{"compound": "AgInZr₂", "space_group": "P4/mmm, no. 123", "method": "PET-MAD-S 1.6 (machine-learned potential)", "second-order elastic constant C44 [GPa]": 64.87, "Hill-averaged Poisson ratio": 0.336, "vL (polycrystal) [km/s]": 4.166, "polycrystalline shear wave velocity [km/s]": 2.069, "Debye characteristic temperature from elastic data [K]": 251.4}
{"compound": "RuPd8", "space_group": "I4/mmm", "method": "PET-OMat-S (machine-learned potential)", "second-order elastic constant C44 [GPa]": 75.97, "frequency of the highest optical mode at Γ in the computed cell [cm⁻¹]": 190.6, "Hill-averaged Poisson ratio": 0.340, "vL (polycrystal) [km/s]": 4.379, "polycrystalline shear wave velocity [km/s]": 2.157, "Debye characteristic temperature from elastic data [K]": 291.4}